Simulation summary

RuNbO4 (space group I41md), transition: Curie
functional: r2SCAN
magnetic disordering energy: 11 meV per spin
local magnetic moment size in the magnetically disordered state relative to the ordered state: 89 %
P(spin-disordered) − P(spin-ordered): 0.1 GPa

FeAl (space group P4/mmm), transition: Néel
functional: r2SCAN
magnetic disordering energy: 216 meV per spin
local magnetic moment size in the magnetically disordered state relative to the ordered state: 97 %
P(spin-disordered) − P(spin-ordered): 0.6 GPa